Computed values

GGA-PBEsol gives C14 Laves phase NbFe$_2$ (space group P6$_3$/mmc) ((0001) plane strained biaxially by -1.5%) (remark: doubtful) a density of states within about 0.4 eV of the Fermi level of 1.264 states/eV per atom, a spin polarisation near the Fermi level of 3.94 %, a largest spin moment on one atom of 0.834 μB, an energy relative to the unstrained cell of 9.476 meV/atom and a mean in-plane stress, positive in tension of -8.082 GPa. LAK gives Sn$_3$Si$_5$C$_4$Ge$_4$ (space group P3m1) (5 GPa) a density of states within about 0.4 eV of the Fermi level of 0.110 states/eV per atom. PW91 predicts that Hf$_2$ZrCN$_2$ (space group C2) (C2 configuration) has a density of states within about 0.4 eV of the Fermi level of 0.268 states/eV per atom. LDA predicts that HfMo$_5$N$_6$ (space group P$\bar{3}$1m) has a density of states within about 0.4 eV of the Fermi level of 0.478 states/eV per atom. GGA-PBEsol gives Na$_5$InGe$_2$ (space group P2$_1$/m) (remark: doubtful: the average over energy may be far from the value at the Fermi level itself, and can even change the other way) a density of states within about 0.4 eV of the Fermi level of 0.177 states/eV per atom. r²SCAN gives HfTa$_4$NbC$_6$ (space group P3m1) (+2.4% [11$\bar{2}$0] uniaxial strain) a density of states within about 0.4 eV of the Fermi level of 0.290 states/eV per atom. WC gives LiCuTi$_4$S$_8$ (space group F$\bar{4}$3m) (+1% [111] uniaxial strain) (remark: doubtful) a density of states within about 0.4 eV of the Fermi level of 0.488 states/eV per atom. r2SCAN+rVV10 gives Hf5S6Se2Te2 (space group Cm) (remark: doubtful) a density of states within about 0.4 eV of the Fermi level of 0.089 states/eV per atom. GGA-PBE predicts that Ta5NbN6 (space group R3) (at 6 GPa) has a density of states within about 0.4 eV of the Fermi level of 0.246 states/eV per atom. LDA predicts that InLiO (space group P4$_2$22) has a density of states within about 0.4 eV of the Fermi level of 0.306 states/eV per atom. LDA gives LiNbS$_2$ (space group P$\bar{6}$m2) a density of states within about 0.4 eV of the Fermi level of 0.326 states/eV per atom. GGA-PBE gives Hf$_2$Ti$_3$TaN$_6$ (space group Cm) a density of states within about 0.4 eV of the Fermi level of 0.371 states/eV per atom. GGA-PBEsol predicts that Nb$_3$W$_3$Co$_6$Ni (space group Cm) has a density of states within about 0.4 eV of the Fermi level of 1.127 states/eV per atom. GGA-PBE gives Ga$_5$AlNSb$_5$ (space group Cm) a density of states within about 0.4 eV of the Fermi level of 0.196 states/eV per atom. GGA-PBEsol gives PdNiSi$_2$ (space group Pmm2) (-0.75% [001] uniaxial strain) a density of states within about 0.4 eV of the Fermi level of 0.277 states/eV per atom, an energy relative to the unstrained cell of 0.593 meV/atom and a uniaxial stress, positive in tension of -1.995 GPa. GGA-PBEsol predicts that TiMoN (space group F222) (remark: doubtful: the average over energy may be far from the value at the Fermi level itself, and can even change the other way) has a density of states within about 0.4 eV of the Fermi level of 0.599 states/eV per atom.